DFT results

Compound & Functional & Remark & Result \\
\hline
migration of Ni along a Σ3 [1-10](111) symmetric tilt grain boundary in fcc-Al & r2SCAN meta-GGA & this method missed its lab check & energy of the substitutional Ni above the most stable state of Ni there 0.00 eV; energy of the pair of substitutional Ni and a vacancy on Al sites above the most stable state of Ni there 0.67 eV; energy of the Ni interstitial or interstitialcy above the most stable state of Ni there 1.10 eV \\
Ni diffusion along the Σ9 (114)[1-10] symmetric tilt grain boundary in bcc W & DFT (PBEsol) & the same calculation in r2SCAN missed its lab check & energy of the substitutional Ni above the most stable state of Ni there 0.00 eV; energy of the pair of substitutional Ni and a vacancy on W sites above the most stable state of Ni there 1.75 eV; energy of the Ni interstitial or interstitialcy above the most stable state of Ni there 0.07 eV \\
Ni diffusion in the fcc Cu matrix, away from grain boundaries & DFT (PBEsol) & the same calculation in r2SCAN missed its lab check & energy of the substitutional Ni above the most stable state of Ni there 0.00 eV; energy of the pair of substitutional Ni and a vacancy on Cu sites above the most stable state of Ni there 1.24 eV \\
Ni diffusion in the fcc Ag matrix, away from grain boundaries & DFT (PBEsol) & the same calculation in r2SCAN missed its lab check & energy of the substitutional Ni above the most stable state of Ni there 0.00 eV; energy of the pair of substitutional Ni and a vacancy on Ag sites above the most stable state of Ni there 0.98 eV; energy of the Ni interstitial or interstitialcy above the most stable state of Ni there 2.45 eV \\